Computed values

PBEsol+D3 run on ordered In0.5Ga0.5S (No. 160), nanosheet, 4-layer slab (remark: doubtful) finished: ionization potential = 6.29 eV
DFT (PBEsol) run on ordered Mg0.5Zn0.5O (No. 156), (11-20) surface plane, film 6.5 angstroms in thickness finished: ionization potential = 5.81 eV
DFT-LDA run on cubic BaZrO3 (Pm-3m), neutral Ba interstitial, 40-atom cell (remark: doubtful) finished: net spin moment of the cell = 0.131 μB, largest spin moment on one atom = 0.012 μB
DFT-LDA run on ordered Cd0.25Zn0.75O (No. 6), Cu incorporated on the Cd sublattice, on 1 of 4 sublattice sites finished: net spin moment of the cell = 1.073 μB, largest spin moment on one atom = 0.559 μB
DFT (PBEsol) run on CsRbCl2 (P4/mmm) finished: elastic constant C33 = 37.57 GPa, elastic constant C44 = 4.20 GPa, Poisson's ratio (Hill average) = 0.298, longitudinal speed of sound in a polycrystal = 2.869 km/s, transverse speed of sound in a polycrystal = 1.538 km/s, elastic Debye temperature = 151.9 K
DFT (PBEsol) run on α-quartz GeO2 (No. 152), (0001) surface plane, film 9.5 angstroms in thickness finished: ionization potential = 8.25 eV
PBE+D3(BJ) run on antifluorite Mg2Sn (Fm-3m), (111) surface, 3.9 Å film finished: surface energy = 0.70 J/m²
revPBE run on ordered In0.6Al0.4P (No. 44) finished: mean electron mass = 0.12 electron masses
PET-OMAD-S (machine-learned potential) run on In3PSb2 (No. 156) finished: bulk modulus = 46 GPa
PET-MAD-S 1.6 (machine-learned potential) run on AlB2-type NbB2 (P6/mmm) finished: volume = 9.3 Å³ per atom
r²SCANh run on alpha-Hg3S2Cl2, Se incorporated on the Cl sublattice, with 25% selenium finished: calculated widest gap near the Fermi level = 1.314 eV, calculated gap between filled and empty levels = 0.000 eV, net spin moment of the cell = 1 μB, largest spin moment on one atom = 0.423 μB [lab value: undoped Hg3S2Cl2 (I213): band gap 2.56 eV (indirect)]
PET-MAD-S 1.6 (machine-learned potential) run on NbMoAs2 (No. 11) finished: lowest optical phonon at the zone centre (negative if imaginary) = 110.2 cm⁻¹